Calculated properties

According to r²SCAN ΔSCF on r²SCAN+rVV10 geometries, a surface Ta atom (bonded to H and 5 N; 0.5 Å below the adsorbate-free surface's top heavy atom) beside reacted HCl (split into Cl (on Ta) and H (on Ta)) on adsorbate-free cubic-phase TaN(100) with structural distortion (0.65 nm⁻² coverage) (remark: its lab check passed, but had no case like this; the thin slab distorts; the surface is metastable, as it has a lower form; the slab is probably too thin, so it may be 0.4 eV off; its calibration, in a metal, may not carry over; other products may be lower) has a core-level Ta 4f7/2 binding energy (from the Fermi level, calibrated to one measured line) of 23.76 eV.